- Pt₅AgZn₆ (Cmmm, orthorhombic), (010) surface plane, 18.0 Å thick: WC density of states within about 0.2 eV of the Fermi energy 0.287 states/eV per atom